DFT results

Crystal  Symmetry  System  Method  Remark  Highest spin magnetic moment among all atomic sites [Bohr magnetons]
MgMnSe2  P4/mmm  1 + 1 superlattice  HSE06 hybrid DFT  not the ground state  4.557
vanadium diselenide (VSe₂)  #164  -  sX-LDA  -  2.032
CsGdSeS  #10  1 + 1 superlattice  HSE12s  -  7.041
chromium sulfide chloride (CrSCl)  -  two-dimensional crystal, two layers, parallel, Cl over Cr  HISS  -  3.025